* Sr3Zn7Ga4 [C2/m]: r2SCAN meta-GGA reflectivity (450 nm) 60 %, reflectivity (550 nm) 64 %, reflectivity (633 nm) 66 %, reflectivity (650 nm) 66 %
* La4AgGa2 [R-3m]: r2SCAN meta-GGA reflectivity (450 nm) 58 %, reflectivity (550 nm) 52 %, reflectivity (633 nm) 52 %, reflectivity (650 nm) 53 %
* TaNi6Al [P63/mmc]: r2SCAN meta-GGA reflectivity (450 nm) 61 %, reflectivity (550 nm) 61 %, reflectivity (633 nm) 61 %, reflectivity (650 nm) 61 %
* CaLa3N4 [Pm-3m]: r2SCAN meta-GGA reflectivity (450 nm) 16 %, reflectivity (550 nm) 17 %, reflectivity (633 nm) 20 %, reflectivity (650 nm) 20 %
* Mg2Pd3Sn2 [R3m]: r2SCAN meta-GGA reflectivity (450 nm) 26 %, reflectivity (550 nm) 63 %, reflectivity (633 nm) 75 %, reflectivity (650 nm) 76 %
* La2Pd3AuGe4 [P-4m2]: r2SCAN meta-GGA reflectivity (450 nm) 42 %, reflectivity (550 nm) 49 %, reflectivity (633 nm) 48 %, reflectivity (650 nm) 50 %
* SrPdGe [P213]: r2SCAN meta-GGA reflectivity (450 nm) 50 %, reflectivity (550 nm) 52 %, reflectivity (633 nm) 50 %, reflectivity (650 nm) 51 %
* SrAgAuSn2 [I-4m2]: r2SCAN meta-GGA reflectivity (450 nm) 53 %, reflectivity (550 nm) 47 %, reflectivity (633 nm) 42 %, reflectivity (650 nm) 42 %
* Fr2TlAuCl6 [Fm-3m]: r²SCAN+rVV10 reflectivity (450 nm) 2 %, reflectivity (550 nm) 29 %, reflectivity (633 nm) 38 %, reflectivity (650 nm) 36 %
* ZrTaIr6 [P4/mmm]: r2SCAN meta-GGA reflectivity (450 nm) 60 %, reflectivity (550 nm) 52 %, reflectivity (633 nm) 48 %, reflectivity (650 nm) 48 %
* La3Rh4Sn4 [Immm]: r2SCAN meta-GGA reflectivity (450 nm) 50 %, reflectivity (550 nm) 50 %, reflectivity (633 nm) 52 %, reflectivity (650 nm) 53 %
* Sc2ZrPd5 [Pbam]: r2SCAN meta-GGA reflectivity (450 nm) 44 %, reflectivity (550 nm) 47 %, reflectivity (633 nm) 51 %, reflectivity (650 nm) 51 %
* La8RuZn2 [C2/m]: r2SCAN meta-GGA reflectivity (450 nm) 60 %, reflectivity (550 nm) 64 %, reflectivity (633 nm) 64 %, reflectivity (650 nm) 64 %
* Sr2Au3In2 [Cmcm]: r2SCAN meta-GGA reflectivity (450 nm) 52 %, reflectivity (550 nm) 53 %, reflectivity (633 nm) 54 %, reflectivity (650 nm) 55 %
* LiGe [I41/a]: r2SCAN meta-GGA reflectivity (450 nm) 49 %, reflectivity (550 nm) 51 %, reflectivity (633 nm) 51 %, reflectivity (650 nm) 50 %
* TiAgZn2 [Fm-3m]: r2SCAN meta-GGA reflectivity (450 nm) 39 %, reflectivity (550 nm) 48 %, reflectivity (633 nm) 48 %, reflectivity (650 nm) 48 %